Calculated properties

Within RPBE, hexagonal HfB$_2$ (P6/mmm, no. 191) (AlB$_2$ structure, sheared on the (0001) plane in the [1$\bar{1}$00] direction, all other stresses zero) (remark: not checked against measurements; in r2SCAN an instability sets in before the peak) is found to have an engineering shear strain at peak shear stress of 26.2 %.
Within G0W0@r²SCAN + r²SCAN relaxation energies, the point defect Fe$_\text{i}$ in tetragonal ZrO$_2$ (P4$_2$/nmc, no. 137) (remark: a lower state may be missing; less sure for a partly filled d or f shell; a charge may not be stable; the host's gap may be too narrow; not converged with the cell's size; not checked against measurements) is found to have an ε(−/2−) − E$_v$ of 5.45 eV.
a bilayer of GaSe-type Ga2SSe (S-Ga-Ga-Se from the bottom) on ZrS2 in AbC AbbA stacking (stacking sequence read from the bottom up, capital letters denote anions, lattice-matched by strain) was studied in r²SCAN+rVV10 (remark: not checked against measurements), where its valence-band maximum (VBM) energy referenced to the upper vacuum level, at a fraction 0.17 of the path from Γ to K equals -6.037 eV, its fraction of the VBM state localized on layer 1 from the bottom equals 12 %, its fraction of the VBM state localized on layer 2 from the bottom equals 88 %, its M-point conduction-band minimum (CBM) measured from the upper-surface vacuum level equals -5.061 eV, its layer 1 character of the conduction-band minimum (bottom layer = 1) equals 99 % and its layer 2 character of the conduction-band minimum (bottom layer = 1) equals 1 %.
Within r²SCAN+rVV10, anatase TiO2 with 4 Mg for Ti and 8 Sb for Ti in 12 formula units (lowest arrangement found, stress-free, space group Cm, the ideal anatase cell's axes a ≤ b) (remark: not checked against measurements; includes local shifts around the defects) is found to have a point-charge polarization with formal ionic charges of 2.4 μC/cm2.